First-principles data

Crystal, Space group, System, Theory, Remark, Result
"amorphous-phase HfO2, θ(F) = 6.7 nm⁻²", -, "ligand transfer F* + In(CH3)3 → CH3* + InF(CH3)2, which hands CH3 to a top Hf atom (originally bonded to 5 F and 1 O), 1.19 nm² cell", HSE06-D3(BJ)//r2SCAN+rVV10, "r2SCAN+rVV10 missed its lab check on barriers; a higher saddle may lie on the way; a lower path may exist; one patch of a glass that a learned potential made; the barrier may be largely the molecule's release from another site; the surface is metastable, as it has a lower form", activation barrier (from the adsorbed state) 0.88 eV; transition-state energy (relative to the separated reactants) -0.31 eV; reverse barrier (from the adsorbed products) 0.18 eV
amorphous InGaZnO4 cooled from the melt at 270 K/ps, -, "O atom (bonded to 3 In and 1 Zn; 2.98 Å from the defect) at interstitial H (charge +1; as a hydroxyl; nearest metals In at 2.7 Å, Zn at 2.8 Å, In at 2.8 Å, In at 3.1 Å and In at 3.1 Å)", HSE06 on r2SCAN geometries, "such values missed their lab check; a learned potential made the glass; includes a lasting rearrangement of the glass; the sign means little, as η is near 1", quadrupole coupling C_Q of ¹⁷O -1.90 MHz
the aqueous cleavage of the Si-O bond of Si(OSi(OH)3)F2-OSi(OH)3 (a cluster model of SiO2) by H3PO4, -, "3 further explicit waters, etchant at 1 mol/L, an alternative to the lowest path found, associative path", ωB97M-V/SMD//B3LYP-D4, this method missed its lab check, Gibbs energy barrier at 25 °C (largest rise from the reactants or any minimum reached first) 54.1 kJ/mol
oxidative-addition intermediate for Rh(CH2CHCH2)(CO)2(g) + H2(g) → RhH2(CH2CHCH2)(CO)2(g), -, "singlet, with both the old and the new bonds", PBE0-D3(BJ)//ωB97X-D3(BJ), not checked against measurements, enthalpy at 298 K relative to the separated reactants 41.3 kJ/mol
"a 5-atom Ti cluster on bare cubic TaN(100), distorted", -, "lowest form found, unreacted with the surface", DFT-PBEsol, "the same calculation in r2SCAN+rVV10 missed its lab check; a larger cell may hold a lower, longer shape; rests on an intact structure that is metastable against reacting with the surface; a soft, vacancy-free slab, unlike the real crystal", binding energy per atom against isolated adatoms (positive if bound) 1.11 eV; energy to detach one atom as an isolated adatom 1.04 eV; energy per atom relative to the bulk metal 0.45 eV; binding energy per atom against free atoms (positive if bound) 5.37 eV; energy to split into adsorbed clusters of 3 and 2 atoms 1.93 eV
"boron-doped amorphous silica (4 B per 15 Si, Si30B8O72 supercell)", -, "one Ar atom, at one cell's bottleneck, in a ring of 8 Si and 8 O atoms, centred 2.04 Å from the nearest atom of the undisturbed glass, closest contact Ar to O 2.73 Å", PBE0-D3(BJ) on r2SCAN+rVV10 geometries, not checked against measurements; the glass is a bond-switching model, "barrier to permeation (highest point of the easiest path through the glass, relative to the free gas) 0.97 eV; barrier to diffusion (highest point of the easiest path through the glass, relative to the lowest site) 1.21 eV"
elemental silver, Fm-3m, "adsorbed S* on the (111) facet, unreconstructed, with the B step (close-packed, with a triangular microfacet), on the vicinal (332) surface with terraces 13.2 Å wide, one S per 8.6 Å of step", RPBE on rescaled PBEsol geometries, not checked against measurements, "binding energy to the step (from its best terrace site to its best step site, positive if it gathers at steps) 0.12 eV; change in the step energy per length (on moving the S from the terrace to the step) -14 meV/Å; log10 of the ratio of its best step site's occupancy to its best terrace site's (dilute Boltzmann estimate at 25 °C) 2.1; log10 of the ratio of its best step site's occupancy to its best terrace site's (dilute Boltzmann estimate at 200 °C) 1.3; log10 of the ratio of its best step site's occupancy to its best terrace site's (dilute Boltzmann estimate at 400 °C) 0.9"
AlN(10-10) with one NH2 on each surface Al atom and one H on each surface N atom, -, "surface N atom (bonded to 2 H and Al, and to Al of the adsorbate; donating 2 H bonds to N; level with the adsorbate-free surface's top heavy atom) beside the adsorbed product of the step N-H* + AlMe3 → N-AlMe2* + CH4, coverage 1.08 per nm²", r2SCAN on r2SCAN+rVV10 geometries, the product may have lower forms, "Bader charge of N (ground state) -1.75 e; Bader charge of N (with the core hole, counting its charge) -1.51 e"
aqueous cleavage of the Ge-Si bond of Ge(OSiH3)2(SiH3)-SiH3 (a cluster model of SiGe under its native oxide) by water, -, "3 further explicit waters, in pure water, direct path with no adduct", r2SCAN-D4/SMD//B3LYP-D4, "this method missed its lab check; in ωB97M-V/SMD it lies below a neighboring minimum, so is no barrier from that side", "Gibbs energy of the second transition state relative to the separated reactants (2 H transfers, 25 °C) 132.2 kJ/mol"
amorphous form of In2O3, -, "O atom (bonded to 4 In; 3.98 Å from the defect) (the lower in coupling of 2 such) at an O vacancy holding one H (charge +1; as H on metal; the missing O was bonded to 3 In; nearest metals In at 2.3 Å, In at 2.7 Å, In at 2.8 Å, In at 2.8 Å and In at 3.6 Å)", LAK on r2SCAN geometries, such values missed their lab check; a learned potential made the glass, quadrupole coupling C_Q of ¹⁷O -1.94 MHz
the gas-phase dissociative ionization e⁻ + Ru(CO)4(NMe3) → Ru(CO)4 + NMe3⁺ + 2 e⁻, -, -, r2SCAN-D4//ωB97X-D3(BJ), not checked against measurements, thermochemical threshold energy at 0 K 8.57 eV
BC_ads on iridium (111), -, -, RPBE//rev-vdW-DF2, the same calculation in rev-vdW-DF2 missed its lab check, "formation energy (against BH3(g), CH4(g) and H2(g)) 0.86 eV"